Compound & Symmetry & Functional & Mean density of states in a window of roughly ±0.4 eV centred on E_F [states/eV per atom] \\
\hline
hexagonal Zr₃CuPd₃Si₂ & P-62m & WC & 0.539 \\